Calculated properties

At the r²SCAN level, the Al–Be complex (Al_Ga–Beᵢ) in GaN (charge +2, Cs symmetry, local vibrational mode: the 9th highest of 10 found about its light atoms, in a phonon gap) (remark: further local modes may be missing) shows a kinetic energy distribution (KED) fraction for one gallium atom 2.59 Å from the defect's beryllium of 0.03, a fraction of the mode's kinetic energy on one N atom 1.68 Å from the defect Be atom of 0.03 and a fraction of the mode's kinetic energy on a Ga atom 2.26 Å from the defect's Be atom (smaller fraction of 2 such atoms) of 0.02.
At the r²SCAN level, the C–P complex (C_Si–P_Si) in zinc-blende SiC (3C polytype, charge +1, Cs symmetry, local vibrational mode: the 4th highest of 6, mostly of atoms other than the defect's C and P, in a phonon gap) shows a kinetic energy distribution (KED) fraction for one carbon atom 1.84 Å from the defect's phosphorus of 0.37, a modal kinetic energy fraction (one C at 1.72 Å from the defect C) of 0.16, a modal kinetic energy fraction (one C at 1.69 Å from the defect C) of 0.05, a kinetic-energy fraction of the mode carried by the higher-contributing of 2 C atoms 1.67 Å from the defect's C of 0.04, a fraction of the mode's kinetic energy on a C atom 1.67 Å from the defect C (smaller fraction of 2 such atoms) of 0.03 and a mode KE fraction on one C at 1.81 Å from defect P (higher of 2 values) of 0.02.